Simulation summary

Q: What does PET-OMAD-S (machine-learned potential) give for KRb3AuBr2Cl [Pm]?
A: The formation energy from the elements is -1.41 eV per atom.

Task: estimate the DFT-PBEsol result for Ta2NbGa2 [P4/mbm, no. 127].
Answer: formation energy from the elements -0.33 eV per atom

Q: What does PET-OMAD-S (machine-learned potential) give for K2SbBr5 [C2, no. 5]?
A: The formation energy from the elements is -1.28 eV per atom.

Task: estimate the optPBE-vdW result for a nanosheet of VSCl [C2/m, no. 12] (1 layer) (remark: doubtful: it includes the strain energy of another functional's geometry).
Answer: formation energy from the elements -1.20 eV per atom

Q: What does DFT-r2SCAN give for Co2Pt2Ni3 [I4/mmm, no. 139]?
A: The formation energy from the elements is 0.00 eV per atom.

Q: What does LAK give for Ca6HfSe8 [Fm-3m, no. 225] (remark: doubtful: it includes the strain energy of another functional's geometry)?
A: The formation energy from the elements is -2.07 eV per atom.

Task: estimate the DFT-HSE06 result for Pd4Au4Ag [I4/mmm, no. 139] (remark: doubtful: it includes the strain energy of another functional's geometry).
Answer: formation energy from the elements -0.13 eV per atom

Q: What does DFT-r2SCAN give for Pt4NiAl5 [Cmmm, no. 65]?
A: The formation energy from the elements is -0.92 eV per atom.